Simulation summary

formula & symmetry & functional & result \\
\hline
BaIn$_2$Ga$_2$ & I4/mmm, no. 139 & r²SCAN & plasma frequency 5.01 eV; root-mean-square Fermi velocity 9.19 ×10⁵ m/s; bulk resistivity × electron mean free path 19.0 ×10⁻¹⁶ Ω m²; lowest free-carrier plasma energy 3.69 eV; ħω_p (max) 5.55 eV; resistivity–mean free path product along the best axis 15.8 ×10⁻¹⁶ Ω m² \\
Ag$_5$PTe$_6$ & C2/m, no. 12 & r²SCAN+rVV10 & ⟨q$_{Bader}$⟩(Ag) 0.17 e; ⟨q$_{Bader}$⟩(P) -0.06 e; ⟨q$_{Bader}$⟩(Te) -0.13 e \\